Computed values

| compound | system | functional | remark | a_iso(⁹¹Zr) [MHz] |
|---|---|---|---|---|
| baddeleyite (ZrO2) | Ti-F pair (Ti_Zr–F_O), charge 0, spin 1/2, on the O site with 3 Zr at a mean 2.09 Å, about C1 symmetry, nucleus: Zr with 7 O at 2.07 to 2.26 Å, 3.41 Å from the atom with the most spin | DD-PBE0 on HSE06 geometries | hardly checked against measurements for such a metal; the isotropic part is numerically unsure by about 3 MHz; the isotropic part lacks core polarization | -3.83 |